Computed values

(111) CdH2 surface [Fm-3m], 11.7 Å film
functional: PET-OMat-S (machine-learned potential)
remark: doubtful: the cells may differ in a second way, such as a distortion that only some of them made, so their differences needn't come from the stated change
surface energy: -0.24 J/m²